HSE06 run on Y2IrNiAl(100) [Imm2], slab thickness = 6.2 Å finished: density of states within about 0.2 eV of the Fermi level = 0.500 states/eV per atom
r2SCAN run on In2Ga3Al2N7 [Cm], neutral nitrogen vacancy (next to 2 Al, 1 Ga and 1 In), 42 atoms per supercell finished: calculated widest gap near the Fermi level = 2.108 eV, calculated gap between filled and empty levels = 0.000 eV
HSE06 run on Hf2N2O [I4/mmm] finished: volume = 17.3 Å³ per atom
PBEsol run on LaAuCu2 [R3m] finished: volume = 19.6 Å³ per atom